{"compound": "Pb2ZrSnO6", "space_group": "#99", "system": "under uniaxial strain of -3.6% in the [001] direction", "method": "HSE06@PBE", "calculated smallest direct gap [eV]": 3.618}
{"compound": "Pd3Ni3GeSi2", "space_group": "#174", "system": "+1.5% (0001) biaxial strain", "method": "PBE", "lattice constant a [Å]": 6.315, "lattice constant c [Å]": 3.449, "density [g/cm³]": 8.702, "mean distance to the nearest neighbour [Å]": 2.411, "shortest distance from Si to its first shell of neighbours [Å]": 2.345, "longest distance from Si to its first shell of neighbours [Å]": 2.520}